First-principles data

[GFN1-xTB (tight binding)] wurtzite copper(I) iodide: incompressibility = 53 GPa; vs experiment: CuI (F-43m): bulk modulus 35.5 GPa
[DFT-LDA] diamond cubic Si (Fd-3m): incompressibility = 97 GPa; vs experiment: bulk modulus 98 GPa (isothermal)
[DFT (PBEsol)] Sb (Pm-3m): incompressibility = 65 GPa; vs experiment: Sb (trigonal, R-3m): bulk modulus 42 GPa
[DFT (PBE)] orthorhombic TiTaN2 (Imm2, orthorhombic): incompressibility = 291 GPa
[SevenNet-0 (machine-learned potential)] PdAuSn8 (C222): incompressibility = 49 GPa
[DFT (PBE)] vacancy-ordered double perovskite cesium hafnium iodide: incompressibility = 7 GPa
[optB88-vdW] GeSe2 (P-3m1): incompressibility = 31 GPa
[vdW-DF-cx] InB3Sb4 (P-43m): incompressibility = 78 GPa